## alpha-Al2O3, substitutional carbon on the aluminum site (CAl), q = -1, point group C3
PBEsol at r2SCAN's lattice results
remark: further local modes may be missing
mean distance from C to 3 O neighbours (for the defect's C): 1.494 Å